DFT results

We ran DFT (r2SCAN) on F_i diffusion in orthorhombic nickel monosilicide [Pnma] (on the way F takes a site of Si and pushes that atom out, at the highest saddle for diffusion along [010], F next to 2 Si and 2 Ni) and found that its F Bader charge is -1.01 e and its fluorine atomic volume V from Bader partitioning is 8.7 Å³.
When a surface F atom (bonded to H and Al; donating an H bond to Cl; level with the adsorbate-free surface's top heavy atom) beside reacted HCl (split into Cl (on Al) and H (on F)) on AlN(0001) with 3/4 ML of F (1 ML = one per top-layer Al atom) (coverage 1.00 per nm²) is calculated with r2SCAN on r2SCAN+rVV10 geometries (remark: the slab has an unscreened polarization field; other products may be lower), the Bader atomic charge q(F) in the electronic ground state is -0.81 e and the Bader charge on F in the core-hole state, including the charge of the hole is -0.03 e.
When an F atom (in C5HF6O2; bonded to C; F-C 1.34 Å; one of 3 alike) of reacted hexafluoroacetylacetone (enol) (split into C5HF6O2 (on Hf) and H (on O)) on clean monoclinic HfO2(-111) surface (coverage 0.76 per nm²) is calculated with r2SCAN on r2SCAN+rVV10 geometries (remark: other products may be lower), the Bader atomic charge q(F) in the electronic ground state is -0.66 e, the Bader charge on F in the core-hole state, including the charge of the hole is 0.07 e, the core-hole-induced increase in the adsorbate's Bader electron count (overestimates CT) is 0.10 and the range (max − min) of F 1s shifts over like atoms in the initial-state approximation is 0.09 eV.
When a surface F atom (bonded to 2 Al; 1.5 Å below the adsorbate-free surface's top heavy atom) beside reacted NF3 (split into NO (with O from the slab, with no bond to the surface) and 3 × F (on Al)) on amorphous Al2O3 with 7.2 F atoms/nm² (coverage 0.90 per nm²) is calculated with r2SCAN on r2SCAN+rVV10 geometries (remark: one small patch, and a learned potential made the glass; the surface is metastable, as it has a lower form; other products may be lower), the Bader atomic charge q(F) in the electronic ground state is -0.88 e and the Bader charge on F in the core-hole state, including the charge of the hole is -0.05 e.
We ran DFT (r2SCAN) on F at the O position paired with C at the Si position (FO–CSi) in quartz (silicon dioxide) [P3221] (charge +1, atom: F with 1 Si at 1.60 Å, part of the defect) and found that its ground-state q_Bader(F) is -0.84 e.
We ran r2SCAN on r2SCAN+rVV10 geometries on an F atom (bonded to B, and to Ru of the surface; one of 2 alike) of intact adsorbed BF3 on bare RuAl(110) surface (coverage 1.00 per nm²) and found that its Bader atomic charge q(F) in the electronic ground state is -0.84 e, its Bader charge on F in the core-hole state, including the charge of the hole is -0.07 e and its core-hole-induced increase in the adsorbate's Bader electron count (overestimates CT) is 0.51.
We ran r2SCAN on r2SCAN+rVV10 geometries on an F atom (bonded to Si, and to Ti of the surface; one of 4 alike) of intact adsorbed SiF4 on bare TiN(100) (coverage 0.86 per nm²) and found that its Bader atomic charge q(F) in the electronic ground state is -0.84 e, its Bader charge on F in the core-hole state, including the charge of the hole is -0.09 e and its core-hole-induced increase in the adsorbate's Bader electron count (overestimates CT) is 0.40.
When an F atom (in F5Mo; bonded to Mo, and to Ti of the surface; F-Mo 2.21 Å, F-surface Ti 1.92 Å) of reacted MoF6 (split into F5MoO (with O from the slab, on Ti) and F (on Ti)) on hydroxylated anatase TiO2(001), with 4.7 terminal OH per nm² (coverage 0.78 per nm²) is calculated with r2SCAN on r2SCAN+rVV10 geometries (remark: the real surface's full reconstruction is left out; other products may be lower), the Bader atomic charge q(F) in the electronic ground state is -0.73 e, the Bader charge on F in the core-hole state, including the charge of the hole is 0.00 e and the core-hole-induced increase in the adsorbate's Bader electron count (overestimates CT) is 0.34.